Computed values

monoclinic copper zinc silicon sulfide (space group Pc, monoclinic) | r2SCAN | band gap's slope at 300 K: -0.48 meV/K | band gap's zero point shift: -139 meV | band gap's shift at 300 K: -223 meV | band gap's change from 0 to 300 K: -84 meV | mean electronic permittivity: 6.70
zinc-blende ZnS (space group F-43m, cubic) | r2SCAN | band gap's slope at 300 K (by thermal expansion): -0.09 meV/K | band gap's zero point shift (by thermal expansion): -25 meV | band gap's shift at 300 K (by thermal expansion): -38 meV
monoclinic Zn<sub>2</sub>CdO<sub>3</sub> (space group Cc, monoclinic) | r2SCAN | band gap's slope at 300 K: -0.31 meV/K | band gap's zero point shift: -159 meV | band gap's shift at 300 K: -216 meV | band gap's change from 0 to 300 K: -57 meV | mean electronic permittivity: 5.60
cubic ordered In<sub>0.75</sub>Al<sub>0.25</sub>Sb (space group P-43m, cubic) | r2SCAN | band gap's slope at 300 K: -0.33 meV/K | band gap's zero point shift: -42 meV | band gap's shift at 300 K: -112 meV | band gap's change from 0 to 300 K: -70 meV | mean electronic permittivity: 13.30
tetragonal ordered Hf<sub>0.75</sub>Zr<sub>0.25</sub>O<sub>2</sub> (space group I-42m, tetragonal) | r2SCAN | band gap's slope at 300 K (by thermal expansion): -0.03 meV/K | band gap's zero point shift (by thermal expansion): -11 meV | band gap's shift at 300 K (by thermal expansion): -16 meV
post-perovskite calcium tin oxide | r2SCAN | band gap's slope at 300 K: -1.00 meV/K | band gap's zero point shift: -566 meV | band gap's shift at 300 K: -725 meV | band gap's change from 0 to 300 K: -159 meV | mean electronic permittivity: 3.90
orthorhombic SnZnAsP (space group I2<sub>1</sub>2<sub>1</sub>2<sub>1</sub>, orthorhombic) | r2SCAN | band gap's slope at 300 K (by vibrations at a fixed lattice): -0.23 meV/K | band gap's zero point shift (by vibrations at a fixed lattice): -33 meV | band gap's shift at 300 K (by vibrations at a fixed lattice): -82 meV
chalcopyrite BeGeAs<sub>2</sub> | r2SCAN | band gap's slope at 300 K: -0.27 meV/K | band gap's zero point shift: -53 meV | band gap's shift at 300 K: -108 meV | band gap's change from 0 to 300 K: -55 meV | mean electronic permittivity: 11.10